Compound, Theory, Remark, Result
"cubic Rb2S(111) on cubic Si(100), lattice match 3", r2SCAN+rVV10, -, W_sep 0.684 J m-2; shortest nearest-neighbor distance across the interface 2.30 Å; interface dipole -3.81 eV
tetragonal Ti5Se4(100) on hexagonal AlN(11-20), r2SCAN+rVV10, this method failed a lab check: work of separation, W_sep 0.389 J m-2
Ag(001) on InTaO4(010), r2SCAN+rVV10, this method failed a lab check: a work of adhesion's change between two substrates, W_sep 1.05 J m-2; Wad (capped at 2γ_metal) 1.05 J m-2; equilibrium contact angle 101 deg
"fcc Th(100) on CsCl-type ThTe(110), lattice match 3", r2SCAN+rVV10, -, W_sep 1.79 J m-2; shortest nearest-neighbor distance across the interface 3.13 Å; contact potential difference Φ(film) − Φ(substrate) 0.935 eV
tetragonal MnIr(101) on D03 LaMg3(111), r2SCAN+rVV10, -, W_sep 3.20 J m-2; shortest nearest-neighbor distance across the interface 2.66 Å; contact potential difference Φ(film) − Φ(substrate) 1.33 eV
cubic HfC(100) on tetragonal CoPt(101), r2SCAN+rVV10, -, W_sep 2.73 J m-2; shortest nearest-neighbor distance across the interface 2.03 Å; contact potential difference Φ(film) − Φ(substrate) -0.989 eV
P42/mnm MgF2(110) on Fm-3m LiBr(110), r2SCAN+rVV10, -, W_sep 0.483 J m-2; shortest nearest-neighbor distance across the interface 1.82 Å; interface dipole 0.382 eV
tetragonal TaMoN(001) on hexagonal Mg(10-11), r2SCAN+rVV10, -, W_sep 1.66 J m-2; shortest nearest-neighbor distance across the interface 2.17 Å; contact potential difference Φ(film) − Φ(substrate) -1.16 eV
cubic Ge(110) on orthorhombic Sr2SnS4(010), r2SCAN+rVV10, -, W_sep 0.940 J m-2; shortest nearest-neighbor distance across the interface 2.23 Å; interface dipole 0.921 eV
cubic Cs2TeBr6(100) on tetragonal SrO2(001), r2SCAN+rVV10, -, W_sep 0.177 J m-2; shortest nearest-neighbor distance across the interface 2.97 Å; interface dipole -0.00832 eV
orthorhombic MgSiN2(100) on hexagonal ZnO(10-10), r2SCAN+rVV10, -, W_sep 3.36 J m-2; shortest nearest-neighbor distance across the interface 1.72 Å; interface dipole -0.0529 eV
Ta(110) on AlF3(10−10), r2SCAN+rVV10, this method failed a lab check: a work of adhesion's change between two substrates, W_sep 1.29 J m-2; Wad (capped at 2γ_metal) 1.29 J m-2; equilibrium contact angle 123 deg
F-43m AlSb(110) on I-42d AgAlSe2(101), r2SCAN+rVV10, -, W_sep 0.811 J m-2; shortest nearest-neighbor distance across the interface 2.42 Å; interface dipole -0.208 eV
orthorhombic SrNbO3(010) on tetragonal SrWO4(001), r2SCAN+rVV10, this method failed a lab check: work of separation, W_sep 1.76 J m-2
rhombohedral BiFeO3(11-20) on orthorhombic Sb2Se3(100), r2SCAN+rVV10, -, W_sep 0.629 J m-2; shortest nearest-neighbor distance across the interface 1.98 Å; interface dipole 0.205 eV
Pbcn BiVO4(001) on P63/mmc AgCoO2(0001), r2SCAN+rVV10, -, W_sep 0.811 J m-2; shortest nearest-neighbor distance across the interface 2.08 Å; interface dipole 0.660 eV
antifluorite Na2Te(110) on half-Heusler LiAlGe(110), r2SCAN+rVV10, -, W_sep 0.500 J m-2; shortest nearest-neighbor distance across the interface 2.71 Å; interface dipole -0.704 eV
cubic Ca(110) on monoclinic Cu2SiSe3(010), r2SCAN+rVV10, this method failed a lab check: work of separation, W_sep 2.11 J m-2
P4/mmm TiAlN2(001) [rock salt (100)] on P4/mbm Mo3B2(201), r2SCAN+rVV10, -, W_sep 2.98 J m-2; shortest nearest-neighbor distance across the interface 1.58 Å; contact potential difference Φ(film) − Φ(substrate) -3.08 eV
B2 TiRe(110) on L12 NbRh3(110), r2SCAN+rVV10, -, W_sep 5.00 J m-2; shortest nearest-neighbor distance across the interface 2.41 Å; contact potential difference Φ(film) − Φ(substrate) 0.390 eV
cubic MgAg(100) on tetragonal NiSi3P4(100), r2SCAN+rVV10, this method failed a lab check: work of separation, W_sep 1.43 J m-2
tetragonal Ba2ZrO4(001) on cubic NbRuSb(110), r2SCAN+rVV10, -, W_sep 1.38 J m-2; shortest nearest-neighbor distance across the interface 1.87 Å; interface dipole -3.82 eV
tetragonal Ba2HfS4(001) on rhombohedral MgTiO3(10-14), r2SCAN+rVV10, -, W_sep 0.736 J m-2; shortest nearest-neighbor distance across the interface 2.48 Å; interface dipole -0.788 eV
R-3m RbNdS2(0001) on P63/mmc MoTe2(0001), r2SCAN+rVV10, -, W_sep 0.220 J m-2; shortest nearest-neighbor distance across the interface 3.65 Å; interface dipole -2.23 eV
TiSi2-type RuAl2(101) on orthorhombic BaBr2(001), r2SCAN+rVV10, -, W_sep 0.554 J m-2; shortest nearest-neighbor distance across the interface 2.76 Å; interface dipole 1.04 eV
"hexagonal TaB2(10-11) on hexagonal SrCuAs(10-10), lattice match 3", r2SCAN+rVV10, this method failed a lab check: work of separation, W_sep 1.33 J m-2
P-3m1 La2O3(01-11) on P21/c TaON(100), r2SCAN+rVV10, -, W_sep 1.85 J m-2; shortest nearest-neighbor distance across the interface 1.86 Å; interface dipole -2.09 eV
I-42d AgGaS2(101) on Pnma CaZrO3(010), r2SCAN+rVV10, -, W_sep 0.892 J m-2; shortest nearest-neighbor distance across the interface 1.82 Å; interface dipole 0.643 eV
cubic HfN(100) on cubic GaAs(110), r2SCAN+rVV10, this method failed a lab check: work of separation, W_sep 1.66 J m-2
α-Ti3SiC2(0001) on orthorhombic MgB7(001), r2SCAN+rVV10, this method failed a lab check: work of separation, W_sep 3.87 J m-2
rhombohedral NaInS2(10-14) on cubic GaAs(110), r2SCAN+rVV10, -, W_sep 0.503 J m-2; shortest nearest-neighbor distance across the interface 2.47 Å; interface dipole -0.985 eV
rhombohedral RbNdO2(0001) on wurtz-stannite Cu2CdSiSe4(110), r2SCAN+rVV10, -, W_sep 0.189 J m-2; shortest nearest-neighbor distance across the interface 3.48 Å; interface dipole -1.64 eV